Calculated properties

Within HSE06+SOC, electrons in K2TiF6 (space group P-3m1) (remark: The electrons are so heavy that they may hop rather than move in bands, which the calculation assumes) is found to have a 900 K Seebeck coefficient when doped to 1e+18 carriers per cubic centimeter of -922 μV K⁻¹, a 900 K Seebeck coefficient when doped to 1e+19 carriers per cubic centimeter of -723 μV K⁻¹, a 900 K Seebeck coefficient when doped to 1e+20 carriers per cubic centimeter of -525 μV K⁻¹ and a 900 K Seebeck coefficient when doped to 1e+21 carriers per cubic centimeter of -325 μV K⁻¹.
Within r2SCAN+SOC, holes in half-Heusler HfRhSb (remark: The undoped crystal's own electrons and holes change the coefficient by 10 μV/K or more up to 10¹⁸ per cm³ at 900 K, and the second set's often at heavier doping and lower temperature too. Those values hang on the gap, and on giving electrons and holes the same relaxation time. HSE06 gives these bands a gap of 1.44 eV) is found to have a 300 K Seebeck coefficient when doped to 1e+18 carriers per cubic centimeter of 545 μV K⁻¹, a 300 K Seebeck coefficient when doped to 1e+19 carriers per cubic centimeter of 349 μV K⁻¹, a 300 K Seebeck coefficient when doped to 1e+20 carriers per cubic centimeter of 170 μV K⁻¹ and a 300 K Seebeck coefficient when doped to 1e+21 carriers per cubic centimeter of 47 μV K⁻¹.
Ga3O3(AsO4) (space group R3m) was studied in r2SCAN meta-GGA, where its largest thickness-shear coupling k² equals 3.2 %, its maximum e31,f equals 0.61 C/m2 and its highest piezoelectric harvester figure of merit equals 4.0 GPa.
Within r2SCAN+rVV10, AgAuCl4 (space group C2/c) is found to have a heat capacity per unit mass at constant volume and 298 K of 0.314 J/(g K).
Within r2SCAN+U, MnZrSnO6 (space group P4_2nm) (T/K = 600) is found to have a lattice thermal conductivity along the a axis of 7.1 W m⁻¹ K⁻¹, a LTC along the b-axis of 7.1 W m⁻¹ K⁻¹ and a κph ∥ c of 7.2 W m⁻¹ K⁻¹.
Zr2Ru3Sb2 (space group R3m) was studied in HSE06+SOC, where its undoped conductivity σ along lattice vector a divided by scattering time τ at 900 K equals 0.026 ×10¹⁸ per Ω m s and its undoped electrical conductivity over relaxation time along the c axis at 900 K equals 0.022 ×10¹⁸ per Ω m s.
Within r2SCAN+rVV10, MgGaAlTe4 (space group I-4) (T/K = 600) is found to have a lattice thermal conductivity κL of an individual 100 nm crystallite along the a axis of 1.2 W m⁻¹ K⁻¹, a lattice thermal conductivity along the b axis within a single 100 nm grain of 1.2 W m⁻¹ K⁻¹ and an intragrain lattice thermal conductivity along c for a grain size of 100 nm of 1.7 W m⁻¹ K⁻¹.
Within r2SCAN+SOC, holes in monoclinic La2Ti2O7 (remark: The holes are so heavy that they may hop rather than move in bands, which the calculation assumes) is found to have a 900 K Seebeck coefficient when doped to 1e+18 carriers per cubic centimeter of 818 μV K⁻¹, a 900 K Seebeck coefficient when doped to 1e+19 carriers per cubic centimeter of 619 μV K⁻¹, a 900 K Seebeck coefficient when doped to 1e+20 carriers per cubic centimeter of 421 μV K⁻¹ and a 900 K Seebeck coefficient when doped to 1e+21 carriers per cubic centimeter of 224 μV K⁻¹.
Sr5Te4Se (space group I4/mmm) was studied in r2SCAN+rVV10, where its vibrational contribution to the free energy at 50 K equals 18 meV/atom, its vibrational contribution to the free energy at 100 K equals 11 meV/atom, its vibrational contribution to the free energy at 200 K equals -18 meV/atom, its vibrational contribution to the free energy at 298 K equals -59 meV/atom, its vibrational contribution to the free energy at 600 K equals -229 meV/atom and its vibrational contribution to the free energy at 1000 K equals -514 meV/atom.
Within r2SCAN meta-GGA, Zn2SnS4 (space group I-42m) (remark: without LO-TO splitting) is found to have an ω_max(Γ) of 350 cm-1.
Within r2SCAN+SOC, CB electrons in yavapaiite-type BaGe(PO4)2 is found to have a 300 K Seebeck coefficient when doped to 1e+18 carriers per cubic centimeter of -438 μV K⁻¹, a 300 K Seebeck coefficient when doped to 1e+19 carriers per cubic centimeter of -246 μV K⁻¹, a 300 K Seebeck coefficient when doped to 1e+20 carriers per cubic centimeter of -92 μV K⁻¹ and a 300 K Seebeck coefficient when doped to 1e+21 carriers per cubic centimeter of -54 μV K⁻¹.
Within r2SCAN meta-GGA, Ca2Ni2Zn3 (space group C2/m) is found to have a plasma frequency of 4.6 eV, an rms Fermi velocity √⟨v_F²⟩ of 0.52 ×10⁶ m/s, an ω_log of 14 meV, an α²F(ω)/ω-weighted RMS phonon energy of 16 meV, an EPC constant λ × second moment of the phonon energy ⟨ω²⟩ of 88 meV² and an energy below which phonons contribute 50% of the EPC constant λ of 14 meV.
CB electrons in NaCuO2 (space group C2/m) was studied in HSE06+SOC, where its 300 K Seebeck coefficient when doped to 1e+18 carriers per cubic centimeter equals -582 μV K⁻¹, its 300 K Seebeck coefficient when doped to 1e+19 carriers per cubic centimeter equals -385 μV K⁻¹, its 300 K Seebeck coefficient when doped to 1e+20 carriers per cubic centimeter equals -197 μV K⁻¹ and its 300 K Seebeck coefficient when doped to 1e+21 carriers per cubic centimeter equals -69 μV K⁻¹.
klockmannite CuSe (space group P63/mmc) was studied in r2SCAN+SOC (remark: The undoped crystal's own electrons and holes change the coefficient by 10 μV/K or more up to 10²¹ per cm³ at 300 K, up to 10²¹ at 600 K and up to 10²¹ at 900 K, and the second set's often at heavier doping and lower temperature too. Those values hang on the overlap, and on giving electrons and holes the same relaxation time. r2SCAN can close a real gap), where its undoped Seebeck coefficient at 300 K in the density-of-states scattering model equals 1 μV K⁻¹, its undoped Seebeck coefficient at 600 K in the density-of-states scattering model equals 2 μV K⁻¹ and its undoped Seebeck coefficient at 900 K in the density-of-states scattering model equals 2 μV K⁻¹.
AgZnF3 (space group R-3) was studied in r2SCAN meta-GGA (remark: without LO-TO splitting), where its ω_max(Γ) equals 438 cm-1.
Ti3Pd4Sb4 (space group I-42m) was studied in r2SCAN meta-GGA, where its largest longitudinal component of the piezoelectric stress tensor in any direction equals 0.18 C/m2, its maximum longitudinal piezoelectric strain constant equals 1.8 pC/N, its largest shear piezoelectric strain coefficient equals 3.2 pC/N, its magnitude of the piezoelectric charge constant under hydrostatic pressure equals 0.0 pC/N, its largest longitudinal piezoelectric voltage constant equals 8.4 mV m/N and its largest squared electromechanical coupling coefficient for thickness vibration equals 0.1 %.
Mg2Cd2TeSe3 (space group C2) was studied in r2SCAN and r2SCAN+rVV10 (remark: signs depend on the cell's orientation), where its linear electro-optic coefficient r63 equals 1.28 pm/V and its linear electro-optic coefficient r22 equals -0.03 pm/V.
Within r2SCAN+U, KCo(HCO2)3 (space group C2/c) is found to have a first moment of the normalized potassium partial phonon density of states of 129 cm-1, a first moment of the normalized cobalt partial phonon density of states of 197 cm-1, a first moment of the normalized hydrogen partial phonon density of states of 1600 cm-1, a first moment of the normalized carbon partial phonon density of states of 910 cm-1 and a first moment of the normalized oxygen partial phonon density of states of 472 cm-1.
Hf2ZrN2 (space group R-3m) was studied in r2SCAN meta-GGA, where its vibrational contribution to the free energy at 50 K equals 53 meV/atom, its vibrational contribution to the free energy at 100 K equals 51 meV/atom, its vibrational contribution to the free energy at 200 K equals 39 meV/atom, its vibrational contribution to the free energy at 298 K equals 19 meV/atom, its vibrational contribution to the free energy at 600 K equals -83 meV/atom and its vibrational contribution to the free energy at 1000 K equals -274 meV/atom.
YTiSbO6 (space group P-31c) was studied in r2SCAN meta-GGA, where its root mean square atomic displacement (O, ∥ c, 298 K) equals 0.080 Å and its √⟨u_⊥c²⟩ of O at 298 K equals 0.076 Å.
Mg2ZnO3 (space group Cc) was studied in r2SCAN meta-GGA, where its wavenumber ν̃ of the most intense IR line equals 476 cm-1, its absolute infrared intensity of the most intense band equals 709 km/mol, its sum of IR intensities equals 2990 km/mol and its max. polar LO freq. equals 680 cm-1.
Within r2SCAN meta-GGA, Li3AuO3 (space group P4_2/mnm) is found to have a root mean square atomic displacement (Li, ∥ c, 298 K) of 0.103 Å, a √⟨u_⊥c²⟩ of Li at 298 K of 0.134 Å, a root mean square atomic displacement (Au, ∥ c, 298 K) of 0.082 Å, a √⟨u_⊥c²⟩ of Au at 298 K of 0.075 Å, a root mean square atomic displacement (O, ∥ c, 298 K) of 0.095 Å and a √⟨u_⊥c²⟩ of O at 298 K of 0.088 Å.
InGaTe3 (space group Cc) was studied in r2SCAN+rVV10, where its Ga–Te nearest-neighbor distance equals 2.57 Å and its In–Te nearest-neighbor distance equals 2.73 Å.
Within r2SCAN meta-GGA, ZrSn2O6 (space group P-31m) is found to have a root mean square atomic displacement (Zr, ∥ c, 298 K) of 0.055 Å, a √⟨u_⊥c²⟩ of Zr at 298 K of 0.059 Å, a root mean square atomic displacement (Sn, ∥ c, 298 K) of 0.066 Å, a √⟨u_⊥c²⟩ of Sn at 298 K of 0.052 Å, a root mean square atomic displacement (O, ∥ c, 298 K) of 0.073 Å and a √⟨u_⊥c²⟩ of O at 298 K of 0.070 Å.